Computed values

Within DFT (r2SCAN), a neutral Ta-on-Ti antisite in Hf2TiTaN (P4/mmm) (supercell of 30 atoms) is found to have an average outward displacement of the defect's nearest neighbors of 0.049 Å and a max. displacement of host atoms of 0.049 Å.
Within DFT (r2SCAN), a neutral vacancy on the Te sublattice in Y3GeTe2 (Immm) (supercell of 30 atoms) is found to have an average outward displacement of the defect's nearest neighbors of -0.059 Å and a max. displacement of host atoms of 0.111 Å.
A neutral vacancy on the O sublattice (3-fold site) in Na4AuCoO5 (Cmcm) (supercell of 44 atoms) was studied in DFT (r2SCAN), where its average outward displacement of the defect's nearest neighbors equals 0.283 Å and its max. displacement of host atoms equals 0.283 Å.
A neutral Mo-on-Ti antisite in TiMo7 (P4/mmm) (supercell of 32 atoms) was studied in DFT (r2SCAN), where its average outward displacement of the defect's nearest neighbors equals -0.015 Å and its max. displacement of host atoms equals 0.015 Å.